Simulation summary

When the (11$\bar{2}$0) face of BiSnNi [R$\bar{3}$m, No. 166] (4.2 Å thick film) is calculated with DFT (PBEsol), the E$_{surf}$ is 0.69 J/m^2.
We ran DFT (r2SCAN) on AlCuMg$_2$ [P4mm, No. 99] and found that its heat of formation is -0.06 eV atom⁻¹.
We ran hybrid DFT (HSE06) on a neutral indium vacancy ($\mathrm{V_{In}}$) (site 4 of 5) in Ga$_2$In$_5$P$_5$As$_2$ [Imm2, No. 44] (28-atom host supercell) and found that its calculated widest band gap in the vicinity of the Fermi level is 0.900 eV and its calculated E$_{LUMO}$ − E$_{HOMO}$ is 0.000 eV.
When the (010) face of WNb [Cmmm, No. 65] (9.1 Å thick film) is calculated with WC, the calculated band gap is 0.00 eV.
We ran DFT (PBEsol) on a neutral native zinc interstitial ($\mathrm{Zn_{i}}$) in Zn$_6$Pd$_3$La$_2$ [P31m, No. 157] (33-atom host supercell) and found that its DOS within ~0.4 eV of E$_F$ is 0.467 states/eV per atom.
When a lead-for-gallium substitution ($\mathrm{Pb_{Ga}}$) (site 3 of 7) in Ga$_7$P$_2$As$_4$Sb [R3m, No. 160] (1 of 21 replaced) is calculated with r2SCAN+rVV10 (remark: doubtful), the net spin magnetic moment per cell is 0.349 Bohr magnetons and the largest atomic spin magnetic moment is 0.058 Bohr magnetons.
We ran DFT (r2SCAN) on a sulfur-for-phosphorus substitution ($\mathrm{S_{P}}$) (site 2 of 2) in Ta$_5$As$_2$P$_3$ [P$\bar{6}$m2, No. 187] (1 of 9 replaced) and found that its lattice constant a is 3.349 Å, its c is 16.84 Å, its mean dopant-site bond length (CN = 6) is 2.532 Å and its lattice volume change on a per-atom basis is -0.238 %.
We ran PET-OMat-S (machine-learned potential) on chromium diarsenide [Cmc2$_1$, No. 36] and found that its isotropic shear modulus μ (Hill approximation) is 67.33 GPa, its Hill-averaged Young's modulus is 170.9 GPa, its polycrystalline Poisson's ratio ν (Hill average) is 0.269, its longitudinal acoustic velocity (polycrystalline average) is 5.429 km s⁻¹, its polycrystalline shear wave velocity is 3.051 km s⁻¹ and its θ$_D$ from the mean sound velocity is 405.9 K.
When a neutral Cd vacancy (site 5 of 7) in Cd7ZnSe5Te3 [P3m1] (48-atom cell) is calculated with DFT (r2SCAN), the mean radial displacement of the defect's first coordination shell (positive outward) is -0.158 Å and the largest host-atom relaxation distance is 0.319 Å.
When the (100) surface of VMoRu [P4/nmm] (12.1 Å film) is calculated with r2SCAN+SOC, the electron work function is 3.83 eV.
We ran r2SCAN+rVV10 on Co substituting for Pd in a sheet of PdF4 (1 in 4) and found that its net spin magnetic moment per cell is 2.905 Bohr magnetons and its largest atomic spin magnetic moment is 2.467 Bohr magnetons.
When the (100) surface of Zn2Ge3O8 [C2/m] (9.6 Å film) is calculated with DFT (LDA), the calculated min. direct gap is 2.576 eV.
We ran TASK on the (100) face of Al$_2$Cu$_5$Si [I4/mmm, No. 139] (9.4 Å thick film) and found that its electron work function is 4.34 eV.
We ran DFT (PBEsol) on the (100) surface of UAl4 [Imma] (4.3 Å film) (remark: not the ground state) and found that its total magnetic moment per atom is 0.50 μ_B/atom.
We ran hybrid DFT (HSE06) on a phosphorus-for-sulfur substitution ($\mathrm{P_{S}}$) (site 2 of 4) in Sn$_3$ZrS$_6$Te$_2$ [Cm, No. 8] (1 of 12 replaced) and found that its energy of substitution is 1.30 eV.
In the lab, Te (hexagonal, P3121) shows an electron affinity of 4.44 eV. When the (010) face of tellurium [P2$_1$2$_1$2$_1$, No. 19] (8.5 Å thick film) is calculated with HISS+SOC, the electron affinity is 4.20 eV.